## Ca2ThMoO4(PO4)2 (space group I41/amd)
DFT-r2SCAN results
average volume per atom: 13 A^3/atom

## cubic Ba₂DySbO₆ (space group Fm3̄m), neutral v_{O} defect
DFT-r2SCAN results
remark: 4f moments left out
total magnetic moment change ΔM upon vacancy formation: 0.00 μ_B